Simulation summary

Formula  Space group  Functional  B0 [GPa]
MoSi3C4  P3m1  DFT-PBEsol  225